Computed values

transition-state theory on r2SCAN+rVV10 with PBEsol's prefactor gives a single Mo adatom at a close-packed step of Rh(100) (remark: this method missed its lab check on barriers; the program warned about an electronic state; the slab's magnetism may be an artefact; the prefactor is assumed, and may be tenfold off) a rate per path of descending the step by exchange (25 °C) of 10000 s⁻¹, a rate per path of descending the step by exchange (100 °C) of 510000 s⁻¹, a rate per path of descending the step by exchange (250 °C) of 4.4e+07 s⁻¹ and a rate per path of descending the step by exchange (400 °C) of 5.1e+08 s⁻¹.
transition-state theory on PBEsol with r2SCAN+rVV10's prefactor predicts that Al/Cu(111) (single adatom, B step, triangular microfacet) (remark: the same calculation in r2SCAN+rVV10 missed its lab check on barriers; the adatom is metastable, as it's lower once it enters or rearranges the surface; the prefactor is assumed, and may be tenfold off; only a scale, as the barrier is under 3 kT) has a rate per path of descending the step by exchange (25 °C) of 2.1e+11 s⁻¹, a rate per path of descending the step by exchange (100 °C) of 3.5e+11 s⁻¹, a rate per path of descending the step by exchange (250 °C) of 6.2e+11 s⁻¹ and a rate per path of descending the step by exchange (400 °C) of 8.6e+11 s⁻¹.
transition-state theory on RPBE predicts that an Co monomer at an A step, the kind with square microfacets, on Co(0001) (remark: the same calculation in r2SCAN+rVV10 missed its lab check on barriers; the prefactor is assumed, and may be tenfold off) has a rate per path of descending the step by exchange (25 °C) of 2.2e+06 s⁻¹, a rate per path of descending the step by exchange (100 °C) of 3.6e+07 s⁻¹, a rate per path of descending the step by exchange (250 °C) of 8.8e+08 s⁻¹ and a rate per path of descending the step by exchange (400 °C) of 5.2e+09 s⁻¹.
transition-state theory on r2SCAN+rVV10 predicts that stepped Mo(110) with a single Mo adatom and a close-packed step having Ta at every second edge position (remark: this method missed its lab check on barriers; the slab's magnetism may be an artefact; the added element's arrangement is assumed; the prefactor is assumed, and may be tenfold off) has a rate per path of descending the step by exchange (25 °C) of 0.086 s⁻¹, a rate per path of descending the step by exchange (100 °C) of 42 s⁻¹, a rate per path of descending the step by exchange (250 °C) of 49000 s⁻¹ and a rate per path of descending the step by exchange (400 °C) of 2.5e+06 s⁻¹.
transition-state theory on PBEsol with r2SCAN+rVV10's prefactor predicts that one adsorbed Ir atom at an A-type step (square microfacet) of Ir(111) with an alternating Ir–In step edge (remark: the same calculation in r2SCAN+rVV10 missed its lab check on barriers; the adatom is metastable, as it's lower once it enters or rearranges the surface; the added element's arrangement is assumed; the prefactor is assumed, and may be tenfold off; only a scale, as the barrier is under 3 kT) has a rate per path of descending the step by exchange (400 °C) of 1.6e+11 s⁻¹.
transition-state theory on RPBE with r2SCAN+rVV10's prefactor gives the isolated Au adatom on Al(111) at an A step (square microfacet) (remark: the same calculation in r2SCAN+rVV10 missed its lab check on barriers; the prefactor is assumed, and may be tenfold off; only a scale, as the barrier is under 3 kT) a rate per path of descending the step by exchange (25 °C) of 3.5e+11 s⁻¹, a rate per path of descending the step by exchange (100 °C) of 4.6e+11 s⁻¹, a rate per path of descending the step by exchange (250 °C) of 6.4e+11 s⁻¹ and a rate per path of descending the step by exchange (400 °C) of 7.6e+11 s⁻¹.
transition-state theory on r2SCAN+rVV10 with PBEsol's prefactor predicts that a single Ru adatom at a B step (with a triangular microfacet), with Ag in every third site of its edge, of Ru(0001) (remark: this method missed its lab check on barriers; the adatom is metastable, as it's lower once it enters or rearranges the surface; the program warned about an electronic state; functionals disagree on its spin; the slab's magnetism may be an artefact; the added element's arrangement is assumed; the prefactor is assumed, and may be tenfold off) has a rate per path of descending the step by exchange (25 °C) of 150 s⁻¹, a rate per path of descending the step by exchange (100 °C) of 18000 s⁻¹, a rate per path of descending the step by exchange (250 °C) of 4.2e+06 s⁻¹ and a rate per path of descending the step by exchange (400 °C) of 8.6e+07 s⁻¹.
transition-state theory on PBEsol gives an Pd monomer at an A step, the kind with square microfacets, on Pd(111) (remark: the same calculation in r2SCAN+rVV10 missed its lab check on barriers; the prefactor is assumed, and may be tenfold off) a rate per path of descending the step by exchange (25 °C) of 25000 s⁻¹, a rate per path of descending the step by exchange (100 °C) of 950000 s⁻¹, a rate per path of descending the step by exchange (250 °C) of 6.1e+07 s⁻¹ and a rate per path of descending the step by exchange (400 °C) of 6.1e+08 s⁻¹.